crystal, space group, case, method, remark, result
Al2NP, P3m1, -, HSE, doubtful: the gap is so narrow that the bands may be inverted, effective mass of electrons 0.23 m_e
In3As2Sb, Cmc21, -, GGA-PBEsol, without LO-TO splitting, highest phonon wavenumber at q = 0 (without LO–TO splitting) 214 cm⁻¹
PbBr3, C2/m, -, DFT-LDA, -, calculated Eg 1.78 eV
SrMo2Si2C, P4/mmm, -, r²SCAN+SOC, -, density of states N(E) averaged over approximately EF ± 0.4 eV 0.422 states/eV per atom
Hf2Ti2O, P4/mmm, "ε_[110] = +2%, uniaxial", HSEsol, -, lowest optical phonon frequency at Γ (imaginary shown as negative) 131.3 cm⁻¹
B2NP, P-4m2, -, r²SCAN, -, unit-cell edge length a 2.902 Å; unit cell dimension c 4.136 Å; mass density 3.175 g cm⁻³; average nearest-neighbor distance 1.738 Å; min. B–1NN distance 1.688 Å; maximum first-shell B–neighbour separation r_max 1.886 Å
ordered MgS0.5Se0.25Te0.25, Pm, -, GGA-PBEsol, -, transverse sound velocity vt of the polycrystalline aggregate 2.220 km/s; Debye temperature ΘD from the average sound velocity 251.8 K
Hf2NbSe6, R-3, -, rVV10, -, incompressibility 38 GPa
Ti6Ga2C, P-62m, -, GGA-PBEsol, -, intrinsic resistivity at 300 K 45.9 μΩ cm
Sc3RuAg2, P4/mmm, -, GGA-PBEsol, -, lowest optical phonon frequency at Γ (imaginary shown as negative) 77.70 cm⁻¹; basal-plane ρe-ph at 300 K 17.16 μΩ cm; phonon contribution to the c-axis resistivity at 300 K 12.03 μΩ cm; electron-phonon interaction constant lambda 0.280; 300 K electron mean free path 7.933 nm
Ru2N, Pnnm, constrained to the Ru2C lattice, r²SCAN, -, average nearest-neighbor distance 1.971 Å; avg. NN distance at the N site (6 neighbors) 2.041 Å
Na3TaSSe3, R3m, -, PET-OMAD-S+D3(BJ) (machine-learned potential), -, elastic stiffness constant C11 9.09 GPa; elastic stiffness constant C12 5.45 GPa; elastic stiffness constant C13 9.33 GPa; elastic stiffness constant C33 14.75 GPa; elastic stiffness constant C44 6.86 GPa; highest zone-center phonon frequency of the computed cell 420.1 cm⁻¹